Simulation summary

When a gallium vacancy (V_Ga) in indium gallium iridium oxide (In₁₂Ga₄Ir₂O₁₅) [Pnn2] (4c site (0.22, 0.75, 0.49), most favorable growth conditions for this defect) is calculated with r2SCAN with HSE06 band edges (remark: further charges may be stable; By its imaginary polar vibration the perfect crystal would distort at 0 K, and these numbers are for the undistorted form), the defect formation energy of the -1 charge state for EF at the valence band edge is 5.95 eV, the defect formation energy of the -2 charge state for EF at the valence band edge is 6.36 eV and the defect formation energy of the -3 charge state for EF at the valence band edge is 6.96 eV.
We ran r2SCAN on a learned potential's paths on aluminum diffusing interstitially in CsCl-type ruthenium aluminide (path: the easiest that leads in all three directions) and found that its energy barrier for 3D migration is 0.55 eV.
We ran r2SCAN+rVV10 on a random alloy of CuIn0.75Al0.25Te2 [I-42d] and found that its ΔHf is -0.35 eV/atom.
When substitutional dysprosium on the cadmium site (Dy_Cd) in MgCdSi₂P₄ [I4̄] is calculated with HSE (remark: 4f levels left out), the ε(+/0) − Ev is 2.02 eV and the Ec − ε(+/0) is 0.10 eV.
When the (101) surface of ZrTaSb [I4/mmm] (ending in half a plane of Ta over Sb) is calculated with r²SCAN, the outward shift δz of outer Ta atoms with respect to mid-slab is -0.60 Å.
When a (110)-oriented surface of CuSnSbS₄ [Imma] (outermost layer half a plane of Cu, subsurface SnSbS₄) is calculated with r²SCAN, the mean specific surface energy is 0.28 J/m² and the isotropic part of the mean tensile surface stress is -0.1 N/m.
When Cl vacancy in Hg3Se2Cl2 [I213] is calculated with r2SCAN+rVV10 with HSE06 band edges, the ε(+/-) − Ev is 2.16 eV and the Ec − ε(+/-) is 0.73 eV.
When the (111) surface of Cu2CdSnTe2Se2 [Fmm2] (ending in half a plane of Se over Cu) is calculated with r2SCAN+rVV10, the work function φ is 5.44 eV.
We ran r²SCAN on a (101̄0)-oriented surface of intermetallic ScZrNi₄Al₂ [P6̄m2] (outermost layer half a plane of Al, subsurface ZrNi₂) and found that its work function φ is 4.02 eV.
When F on Se's site in MgZnSe2 [Cm] (site 2a at 0.68 0 0.55) is calculated with r2SCAN+rVV10 with HSE06 band edges, the ε(+/-) − Ev is 2.34 eV and the Ec − ε(+/-) is 0.66 eV.
When a lanthanum vacancy (V_La) in KLaS₂ (potassium lanthanum sulfide) [R3̄m] (at the chemical potential limit most favorable to the defect) is calculated with r2SCAN+rVV10 with HSE06 band edges (remark: further charges may be stable), the midgap formation energy is 2.62 eV.
When a (121)-oriented surface of orthorhombic lithium copper vanadate (outermost layer O, subsurface half a plane of Li and 3 O, from the bulk band edges) is calculated with HSE, the electron affinity is 4.50 eV.
We ran r2SCAN+rVV10 on a (110)-oriented surface of AgPb₄O₄Cl [P4/n] (outermost layer Pb, subsurface O, from the bulk band edges) and found that its ionization potential (IP) is 4.91 eV.
When a (010)-oriented surface of iridium antimonide (IrSb₂) [P2₁/c] (outermost layer Sb, subsurface Ir, from the bulk band edges) is calculated with HSE, the ionization potential (IP) is 5.16 eV.
We ran r2SCAN with HSE06 band edges on N on O's site in Ca(OH)Cl [P63mc] and found that its ε(0/-) − Ev is 3.54 eV and its Ec − ε(0/-) is 3.35 eV.
We ran r²SCAN on a (010)-oriented surface of CuAlTeSe [Cc] (outermost layer Cu, subsurface AlTeSe) and found that its outward shift δz of outer Cu atoms with respect to mid-slab is -0.66 Å.
We ran HSE on a carbon–fluorine defect pair (C_O–Fᵢ) in baddeleyite (zirconia) (remark: C_O–F_i(+2) can rearrange into a lower defect; C_O–F_i can rearrange into a lower defect) and found that its μ_spin(q = +2) is 1 μB.
When a (110)-oriented surface of YScGeO₅ [C2/c] (outermost layer O, subsurface YGeO, from the bulk band edges) is calculated with HSE, the electron affinity is 1.87 eV.
When substitutional lithium on the strontium site (Li_Sr) in strontium scandium fluoride (SrSc₂F₈) [C2/m] is calculated with r2SCAN with HSE06 band edges (remark: further charges may be stable), the ZPL (e⁻ capture at q = 0) is 5.42 eV, the Franck–Condon shift for electron capture at charge 0 is 3.19 eV, the free-to-bound emission peak (radiative electron capture, initial q = 0) is 2.24 eV and the FWHM at 300 K of the luminescence from electron capture by a centre of charge 0 is 1.00 eV.
When a tellurium-on-indium antisite (Te_In) in CuInTe₂ (copper indium telluride) [I4̄2d] (at the chemical potential limit most favorable to the defect) is calculated with r2SCAN+rVV10 with HSE06 band edges, the midgap formation energy is 1.27 eV.
We ran r²SCAN on the (210) surface of Co2B [Pnma] (ending in B over Co) and found that its surface energy σ is 2.32 J/m².
We ran r²SCAN on the (10-10) surface of YZnSn [P63/mmc] (ending in half a plane of Y over ZnSn) and found that its work function φ is 3.29 eV.
We ran r2SCAN with HSE06 band edges on Co on Ti's site in β-Al2TiO5 [Cmcm] (in the growth that favours it most) and found that its defect formation energy of the +3 charge state for EF at the valence band edge is 0.20 eV, its defect formation energy of the +2 charge state for EF at the valence band edge is 0.10 eV, its defect formation energy of the +1 charge state for EF at the valence band edge is 0.45 eV, its defect formation energy of the 0 charge state for EF at the valence band edge is 1.48 eV, its defect formation energy of the -1 charge state for EF at the valence band edge is 3.53 eV and its defect formation energy of the -2 charge state for EF at the valence band edge is 7.02 eV.
When interstitial fluorine (Fᵢ) in rubidium sodium aluminum fluoride (Rb₂NaAl₆F₂₁) [C2] is calculated with HSE (remark: By its imaginary polar vibration the perfect crystal would distort at 0 K, and these numbers are for the undistorted form), the ε(+/0) − Ev is 1.04 eV, the Ec − ε(+/0) is 8.52 eV, the ε(0/-) − Ev is 4.36 eV and the Ec − ε(0/-) is 5.21 eV.